{"formula": "rhombohedral B₂CV₆", "sg": "R3̄, #148", "xc": "r2SCAN meta-GGA", "remark": "doubtful: the cell and its end members may not have kept one structure", "energy of mixing ΔE_mix (reference states: CV₂ and BV₂, both in space group P3̄m1) [meV atom⁻¹]": 4.308}